Computed values

We ran HSE06 hybrid DFT on intermetallic Sc2IrCo (space group Fm-3m, No. 225) and found that its computed VBM–CBM gap is 0.00 eV.